With PBE0-D3(BJ)/SMD//B3LYP-D4, we obtain for the aqueous reaction HCl + GaCl2(NH2)(H2O) → NH3 + GaCl3(H2O) (undissociated molecules at 1 mol/L in pure water, no explicit solvent) (remark: checked against only a few measurements) a Gibbs free energy of reaction at 25 °C of -8.3 kJ/mol.
With DD-r2SCAN, we obtain for substitutional Br on the O site in alpha-Al2O3 (R-3c, no. 167) (net spin 0 μB at charge +1 and 1 μB at charge 0) (remark: one charge is never the lowest (negative U)) a ΔQ (+1/0) of 6.17 amu^½ Å and a peak atomic displacement for the +1/0 charge-state pair of 0.96 Å.
Calculations on SiFI3 adspecies on the Si termination of NbSi2(10-12) with detailed balance with unit sticking on optB88-vdW//rev-vdW-DF2 (remark: the same calculation in rev-vdW-DF2 missed its lab check on binding energies) yield a log10(k_des/s⁻¹) at 200 °C of 9.2, a log10(k_des/s⁻¹) at 300 °C of 10.5 and a log10(k_des/s⁻¹) at 400 °C of 11.4.
Calculations on the reaction HF(g) → HF(surface, split or whole) on HF adsorbed at 4.1 nm⁻² on hydroxylated bixbyite Y2O3(111) bearing 3.1 bridge-bonded OH per nm² (1.94 nm² cell) with rev-vdW-DF2//r2SCAN+rVV10 (remark: not checked against measurements) yield a coverage-averaged reaction energy, 0 → this coverage of -2.06 eV and an average ΔE of reaction over the coverage range from 3.1 per nm² to the present coverage of -1.94 eV.
Calculations on NH2 adsorbed on N/Ti-terminated TiN(100) (1.07 nm² cell) with rev-vdW-DF2 yield a work function at a coverage of 0.9 per nm² of 3.23 eV, a mean Bader partial charge summed over each adsorbate, at 0.9 adsorbates per square nanometer of -0.53 e, a work function at a coverage of 3.7 per nm² of 3.29 eV, a mean Bader partial charge summed over each adsorbate, at 3.7 adsorbates per square nanometer of -0.51 e, a work function at a coverage of 5.6 per nm² of 3.34 eV and a mean Bader partial charge summed over each adsorbate, at 5.6 adsorbates per square nanometer of -0.50 e.
Calculations on an ordered substitutional alloy with B occupying 1/6 of the Al sites in AlN (P6_3mc, no. 186) (wurtzite structure, neutral Al5BN6 cell of symmetry P31m, in tension along [0001], other stresses relaxed) with r²SCAN (remark: on a k-mesh that may miss the band edges) yield a calculated band gap at 8.1% tensile strain (highest occupied to lowest unoccupied level, zero if the solute adds carriers) of 4.51 eV and a calculated band gap at 8.8% tensile strain (highest occupied to lowest unoccupied level, zero if the solute adds carriers) of 4.44 eV.
Calculations on gaseous BH(NMe2)⁻ (singlet, anion of: (dimethylamido)hydridoboron) with ωB97X-D3(BJ) (remark: the ion is at best metastable) yield an E_ZPE of 2.503 eV.
Calculations on an In atom (with a share of the trapped electrons; neighbours O at 2.11, 2.18, 2.18 and 2.30 Å; nearest metal In at 2.89 Å; 2.71 Å from the defect) at interstitial H (charge -1; as a hydroxyl; nearest metals Ga at 2.4 Å, Ga at 2.7 Å, In at 2.7 Å, Ga at 2.8 Å and Ga at 3.1 Å) in amorphous mixed oxide of indium, gallium and zinc in the atomic proportions 2:1:1 with HSE06 ΔSCF on r2SCAN geometries (remark: not checked against measurements; a learned potential made the glass; the structure isn't a minimum in HSE06; it may ionize in a larger cell; metals trap two of the electrons, and in HSE06 such forms are almost never as stable as charge +1; without the cell's charged background, about 0.2 eV higher per unit of positive charge) yield an In 3d BE shift vs. mean In BE of the defect-free film of -0.41 eV.
Calculations on gaseous Ru(PF3)5 with PBE0-D3(BJ) yield a dipole moment (magnitude) of 0.01 D, a HOMO energy of -7.50 eV, a calculated E_LUMO − E_HOMO of 6.11 eV, a ZPE of 143.1 kJ/mol and an absolute entropy at 298 K and standard pressure of 707 J/(mol K).
Calculations on an isolated system of one neutral nitrogen atom and one neutral calcium atom (lowest electronic state found, relative to the separate atoms) with scalar-relativistic ωB97M-V (remark: not checked against measurements) yield a pair potential V(r) at r = 0.1 Å of 10342.9 eV, a pair potential V(r) at r = 0.125 Å of 7266.6 eV, a pair potential V(r) at r = 0.15 Å of 5365.7 eV, a pair potential V(r) at r = 0.2 Å of 3176.5 eV, a pair potential V(r) at r = 0.25 Å of 2002.1 eV and a pair potential V(r) at r = 0.3 Å of 1327.0 eV.
Calculations on gaseous Rh(O2CH)2 (name: bis(formato)rhodium) with PBE0-D3(BJ)//ωB97X-D3(BJ) (remark: not checked against measurements) yield an ionisation energy (vertical) of 9.28 eV, an EA_vert of 1.73 eV, an adiabatic electron affinity EA_ad of 1.84 eV and a vertical detachment energy (VDE) of the anion of 2.06 eV.
With DFT-LDA, we obtain for t-ZrO2:Ga (P42/nmc) with 6.25% Ga on the cation sublattice and 1.56% charge-compensating V_O on the O sublattice (clamped to the polar phase's (001) plane at -2% biaxial strain, in its own lowest orientation, one quasi-random Zr30Ga2O63 cell) (remark: the same calculation in r2SCAN+rVV10 missed its lab check) a mean strain-clamped static permittivity, electronic plus ionic of 32.3, a static relative permittivity perpendicular to the film plane, strain held fixed, 4-fold axis lying in the plane of 37.3, a lowest eigenvalue of the clamped static dielectric tensor of 21.7, an intermediate principal static dielectric constant at constant strain of 37.1 and a maximum principal static dielectric constant, strain-clamped of 38.1.
Calculations on the gas-phase dissociative ionization e⁻ + Ta(tBu)Cl4 → TaCl4⁺ + tBu + 2 e⁻ with ωB97M-V//ωB97X-D3(BJ) (remark: not checked against measurements) yield a thermochemical reaction threshold ΔE(0 K) of 9.09 eV.
With HSE, we obtain for N on O's site in HfZrO4 (Pc) (polar orthorhombic phase, Hf and Zr in alternate (001) planes, charge +2, spin 1/2, on the O site with 2 Hf and 1 Zr at a mean 2.11 Å, about C1 symmetry, nucleus: Zr with 7 O at 2.02 to 2.45 Å, 3.25 Å from the atom with the most spin) (remark: the isotropic part lacks core polarization) an anisotropic component (A∥ − A_iso)/2 of the ⁹¹Zr hyperfine tensor of -2.20 MHz.
With rev-vdW-DF2, we obtain for an ordered monolayer of the alkene C12H7F17 (Si-H* + R-CH=CH2 → Si-CH2CH2R*, R = 1H,1H,2H,2H-perfluorodecyl) on Si(111) with a full monolayer of atomic H in atop positions (2.23 molecules per nm², 2 per cell) (remark: this kind of calculation missed its lab check; such changes were mostly too negative) a work function change upon coating (vacuum level shift, no band bending) of -0.11 eV.
Calculations on the reaction Al(CH3CH(CH2)CH3)3I* + Cu* → Al(CH3CH(CH2)CH3)2I* + Cu(CH3CH(CH2)CH3)* on Al-terminated θ-CuAl2(001) with harmonic transition-state theory on rev-vdW-DF2 (remark: this method missed its lab check on barriers; the saddle is only one stage's, and another may be higher; DFT didn't follow the whole path; the saddle is mainly another motion than the bond's breaking) yield a log10 of the reverse rate constant in s⁻¹ at 300 °C, per site at unit coverages of 3.8.
Calculations on the gas-phase oxidative addition Rh(MeCp) + H2O → RhH(MeCp)(OH) with PW6B95-D3(BJ)//ωB97X-D3(BJ) (remark: the same calculation in ωB97M-V missed its lab check on transition metals' reaction enthalpies) yield a heat of reaction ΔH at 298 K of -103.9 kJ/mol.
Calculations on NH4⁺-assisted cleavage by F⁻ of the Si–Ge bond in a Si(GeH3)(OH)2-GeH3 cluster representing SiGe in water (3 further explicit waters, etchant at 1 mol/L, its parts already together, associative path) with LC-ωPBE-D3(BJ)/SMD//B3LYP-D4 (remark: this method missed its lab check; ωB97M-V's barriers for Ge and SiGe are far above those from measured etch rates) yield a Gibbs free energy barrier at 25 °C (largest rise from the reactants or any preceding minimum) of 53.9 kJ/mol and a log₁₀(k_TST/s⁻¹) per bond (25 °C, [preassociated etchant] = 1 M) of 3.4.
Calculations on the gas-phase reaction AlH2(NHtBu) → AlH2(NH2) + Me2C=CH2 with ωB97M-V//PBE0-D3(BJ) (remark: not checked against measurements) yield an enthalpy of activation, ΔH‡, at T = 298 K for one step of 309.6 kJ/mol, a Δ‡G (one step, 298 K, 1 bar) of 309 kJ/mol, a Δ‡G (one step, 500 K, 1 bar) of 308 kJ/mol and a Δ‡G (one step, 700 K, 1 bar) of 307 kJ/mol.
With rev-vdW-DF2, we obtain for AlH2–N(CH3)3 bond cleavage in adsorbed AlH2(N(CH3)3), leaving AlH2* and N(CH3)3*, on the Al/Co-terminated (110) surface of CoAl (remark: this method puts whole depositions too far uphill) a reaction energy at infinite separation of the adsorbed species of 0.27 eV.
With rev-vdW-DF2//r2SCAN+rVV10, we obtain for the reaction Cl(g) + H* → HCl(g) (abstraction by a radical) at a surface Si atom that is rebonded to a step on H-covered Si(001)-2×1 with rebonded SB steps (4.73 nm² cell) (remark: r2SCAN+rVV10 missed its lab check on barriers; no saddle was found; the barrier from the intact adsorbed state is unknown; the path is probably at a poor site) an overall energy barrier including desorption (largest rise from any state to a later one) of 0.24 eV.
Calculations on Te-substituted 4H-SiC (P63mc, 2.78% of Si atoms replaced, dopant density 1.3×10²¹ cm⁻³) (periodic array of neutral dopants, site beside 4 C (quasi-cubic), at the undoped r2SCAN lattice, site symmetry m, no spin-orbit coupling) with LAK on r2SCAN geometries (remark: not checked against measurements; another form is close in energy, and other methods may prefer it; the conduction band edge is ill-defined) yield a doping-induced energy shift of the bottom level of the split CB edge manifold of -1.011 eV, a spectral weight of the lowest sublevel of the split CBM of 33 %, an energy of the second-lowest split conduction-band-edge level in the doped crystal relative to the undoped edge of -0.148 eV, a spectral weight of the second-lowest sublevel of the split CBM of 9 %, a change in energy on doping of the third-lowest component of the split conduction band edge of 0.208 eV and a spectral weight of the third-lowest level into which the conduction band edge splits of 54 %.
With r2SCAN+rVV10, we obtain for a free-standing slab model of the (011) surface of polar orthorhombic Pmn2_1 HfO2 containing 5 cation layers (indexed on a 3.4 × 5.1 × 3.8 Å cell, with 2 H2O taken up on each face per 43 Å² cell, faces named by its polarization as cut) (remark: not checked against measurements; the film left that phase as it relaxed, and what it became depends on the search) a surface excess energy per unit area relative to the parent crystal and gaseous H2O at 0 K, averaged over both sides of 0.050 J/m2 and an E − E_ref (ref.: bulk monoclinic P21/c with isolated H2O at 0 K) of 123.5 meV per cation.
Calculations on Ge2H6 adsorbed on methyl-functionalized amorphous SiO2 (model of SiOCH) with 2.8 Si-CH3/nm² and 1.4 OH/nm² (1.45 nm² cell) with rev-vdW-DF2//r2SCAN+rVV10 (remark: not checked against measurements; one patch of a glass that a learned potential made; the slab may have a lower form) yield a molecular adsorption energy, E(surface + molecule) − E(surface) − E(molecule) of -0.42 eV.